binary-encounter-Bethe (BEB) theory on G0W0 levels//ωB97X-D3(BJ) predicts that gaseous Ga(allyl)3 (name: tris(allyl)gallium) (remark: not checked against measurements) has an electron-impact total ionization cross section (TICS) at 70 eV of 27.7 Å², an electron-impact total ionization cross section (TICS) at 100 eV of 26.8 Å², an electron-impact total ionization cross section (TICS) at 200 eV of 21.2 Å², an electron-impact total ionization cross section (TICS) at 500 eV of 12.6 Å² and an electron-impact total ionization cross section (TICS) at 1000 eV of 7.74 Å².
binary-encounter-Bethe (BEB) theory on G0W0 levels//ωB97X-D3(BJ) predicts that gaseous SiH(OMe) (name: hydrido(methoxo)silicon) (remark: not checked against measurements) has an electron-impact total ionization cross section (TICS) at 70 eV of 8.67 Å², an electron-impact total ionization cross section (TICS) at 100 eV of 8.33 Å², an electron-impact total ionization cross section (TICS) at 200 eV of 6.51 Å², an electron-impact total ionization cross section (TICS) at 500 eV of 3.78 Å² and an electron-impact total ionization cross section (TICS) at 1000 eV of 2.28 Å².
binary-encounter-Bethe (BEB) theory on G0W0 levels//ωB97X-D3(BJ) gives gaseous HfF3(NMe2) (name: (dimethylamido)trifluorohafnium) (remark: not checked against measurements) an electron-impact total ionization cross section (TICS) at 70 eV of 14.9 Å², an electron-impact total ionization cross section (TICS) at 100 eV of 15.2 Å², an electron-impact total ionization cross section (TICS) at 200 eV of 13.0 Å², an electron-impact total ionization cross section (TICS) at 500 eV of 8.10 Å² and an electron-impact total ionization cross section (TICS) at 1000 eV of 5.04 Å².
binary-encounter-Bethe (BEB) theory on G0W0 levels//ωB97X-D3(BJ) gives gaseous As(NH2)(OtBu)2 (name: aminobis(tert-butoxy)arsine) (remark: not checked against measurements) an electron-impact total ionization cross section (TICS) at 70 eV of 33.6 Å², an electron-impact total ionization cross section (TICS) at 100 eV of 32.8 Å², an electron-impact total ionization cross section (TICS) at 200 eV of 26.1 Å², an electron-impact total ionization cross section (TICS) at 500 eV of 15.3 Å² and an electron-impact total ionization cross section (TICS) at 1000 eV of 9.30 Å².
binary-encounter-Bethe (BEB) theory on G0W0 levels//ωB97X-D3(BJ) gives gaseous Hf(OiPr)4 (name: tetraisopropoxohafnium) (remark: not checked against measurements) an electron-impact total ionization cross section (TICS) at 70 eV of 47.1 Å², an electron-impact total ionization cross section (TICS) at 100 eV of 46.2 Å², an electron-impact total ionization cross section (TICS) at 200 eV of 37.1 Å², an electron-impact total ionization cross section (TICS) at 500 eV of 22.0 Å² and an electron-impact total ionization cross section (TICS) at 1000 eV of 13.4 Å².
binary-encounter-Bethe (BEB) theory on G0W0 levels//ωB97X-D3(BJ) gives gaseous Ru(PF3)3 (name: tris(trifluorophosphine)ruthenium) (remark: not checked against measurements; a ground state's spin is unsure) an electron-impact total ionization cross section (TICS) at 70 eV of 23.0 Å², an electron-impact total ionization cross section (TICS) at 100 eV of 24.0 Å², an electron-impact total ionization cross section (TICS) at 200 eV of 21.3 Å², an electron-impact total ionization cross section (TICS) at 500 eV of 13.7 Å² and an electron-impact total ionization cross section (TICS) at 1000 eV of 8.63 Å².
binary-encounter-Bethe (BEB) theory on G0W0 levels//ωB97X-D3(BJ) predicts that gaseous Ru(allyl)(CO)2 (name: (allyl)dicarbonylruthenium) (remark: not checked against measurements) has an electron-impact total ionization cross section (TICS) at 70 eV of 20.6 Å², an electron-impact total ionization cross section (TICS) at 100 eV of 20.3 Å², an electron-impact total ionization cross section (TICS) at 200 eV of 16.6 Å², an electron-impact total ionization cross section (TICS) at 500 eV of 9.95 Å² and an electron-impact total ionization cross section (TICS) at 1000 eV of 6.09 Å².